Calculated properties

At the rev-vdW-DF2 on r2SCAN+rVV10 geometries level, the reaction Si-CH3 + H2O → Si-OH + CH4 of one molecule with one Si-CH3 bond in amorphous organosilicate dielectric (SiCOH) averaging 0.67 methyl groups per silicon atom (simulated as Si$_{27}$C$_{18}$O$_{45}$H$_{54}$) (attack at the Si of one SiO3C1 unit, 1.84 Å bond picked for low final-state energy, leaving C attached to 3 H and 1 Si at 107°, 112° and 113° to this bond) (remark: the same calculation in r2SCAN+rVV10 missed its lab check on reaction energies; the glass is a bond-switching model) shows a reaction energy (from the free gas and the empty glass, with the by-product removed to the gas, negative if favourable) of -1.24 eV.
At the ωB97M-V//r2SCAN+rVV10 level, the reaction O-[C4H12NSi]* + MoO2Cl2 → O-MoOCl2(O[C4H12NSi])* at a full inhibitor layer of bis(dimethylamino)dimethylsilane (bound by SiMe2(NMe2)2 + H* → SiC4H12N* + C2H7N; 1.8 per nm²), less one molecule per cell, on a-Al$_{2}$O$_{3}$ (7.2 OH/nm²) (1.11 nm² supercell) (remark: not checked against measurements; one patch of a glass that a learned potential made; other bonds change too; the slab has a lower form) shows a reaction energy (from the separated reactants to the adsorbed products) of -1.04 eV.
According to r2SCAN+rVV10, the reaction [C2H3O2]* + MoCl5 → Cl* + [C2H3O2]MoCl4* at a full inhibitor layer of acetic acid (bound by AcOH + OH* → C2H3O2* + H2O; 4.5 per nm²) on hydroxylated monoclinic ZrO$_{2}$ (-111) surface with a bridging OH density of 4.5 nm⁻² (1.33 nm² supercell) (remark: not checked against measurements; in the adsorbed product the ligand only bridges to the surface; other bonds change too) has a reaction energy (from the separated reactants to the adsorbed products) of -0.98 eV.
According to rev-vdW-DF2, SiBrI$_{2}$* → SiBrI* + I* on the Si-terminated (10-11) surface of hexagonal MoSi$_{2}$ (remark: not checked against measurements; the surface itself rearranges) has a reaction energy (each species adsorbed separately) of -0.93 eV.
According to RPBE//rev-vdW-DF2, scission of SiH$_{3}$* into SiH$_{2}$* and H* on the (011) face of IrSi terminated by Si (axes b < a < c) (remark: not checked against measurements) has a reaction energy (each species adsorbed separately) of -0.21 eV.
According to RPBE//r2SCAN+rVV10, the reaction Mo(PhEt)2 → C16H19Mo* + H* (by C-H scission; Mo(PhEt)2 = bis(ethylbenzene)molybdenum) on bare Ru(0001) (1.01 nm² cell) (remark: not checked against measurements; a structure isn't fully relaxed) has a reaction energy (from the separated reactants to the adsorbed products, with the surface annealed) of 0.28 eV.
According to rev-vdW-DF2//r2SCAN+rVV10, the etch step *Co + *Br → CoBr(g) (the Co is an adatom, and takes Br from the terrace) on Co(0001) with 1.2 Br/nm² on the terrace (0.84 nm² surface cell) (remark: not checked against measurements; the open-shell product is less sure) has a reaction energy (to the separated products) of 4.01 eV.
At the r2SCAN+rVV10//rev-vdW-DF2 level, the reaction Al(N(CH3)2)(Me-amd)* → Al(Me-amd)* + N(CH3)2* on Al/Co-terminated CoAl(110) (Me-amd: N,N'-dimethylacetamidinate) (remark: this method puts whole depositions too far uphill; the slab's lower magnetic state isn't used) shows a reaction energy (each species adsorbed separately) of 0.07 eV.